Formula	Symmetry	Case	Theory	Result
(11-20)-oriented hexagonal RuCo2Ni surface	P-6m2, hexagonal	film 6.4 angstroms in thickness	r²SCAN	work function 4.4 eV
(110)-oriented orthorhombic Sc4O surface	Cmce, orthorhombic	film 5.6 angstroms in thickness	PBEsol	mean distance to the nearest neighbour 2.177 Å; distance between the film's outermost nuclei 4.259 Å; shortest distance between two atoms 1.996 Å